Calculated properties

We ran r2SCAN on HSE06 geometries on the As-vacancy pair (As_Si–Va_Si) in diamond cubic Si [Fd-3m, No. 227] (charge 0, spin 1/2, about Cs symmetry, nucleus: Si with 3 Si at 2.34 Å, with the most spin) and found that its ∫(ρ↑ − ρ↓) dV over the atom's Voronoi cell is 0.526 electrons.